Calculated properties

According to DFT-PBE, Ge$_2$NiPt (space group Pmn2$_1$) has a density of states within about 0.4 eV of the Fermi energy of 0.313 states/eV per atom.
At the r²SCAN+rVV10 level, a nanosheet of GeSb$_2$Se$_4$ (remark: doubtful) shows an ionization energy of 4.98 eV.